Computed values

AM05 run on Mo2MnVPt4 in Cmmm finished: net spin moment = 0.31 μB per atom
DFT-LDA run on L12 CrPd3, -1.5% strain along [001], no Poisson relaxation finished: net spin moment = 0.00 μB per atom
DFT (PBEsol) run on CuPtF6 in R-3, +2% uniaxial strain along [0001] finished: net spin moment = 0.12 μB per atom
DFT (PBEsol) run on Fe7Ga in Fm-3m (remark: doubtful: the cell isn't fully relaxed) finished: net spin moment = 1.59 μB per atom
DSH run on TlFeB2O6 in R-3 (remark: not the ground state) finished: net spin moment = 0.50 μB per atom
DFT (PBEsol) run on monoclinic GdSiO in No. 12 finished: net spin moment = 0.00 μB per atom
DFT (PBEsol) run on Ta2Nb2Fe in I4/mmm (remark: doubtful: it relaxed to a cell whose proportions differ from the given one's by over 8%) finished: net spin moment = 0.10 μB per atom
r2SCAN meta-GGA run on tetragonal TiNbCoSi2 in No. 119, P = 5 GPa finished: net spin moment = 0.47 μB per atom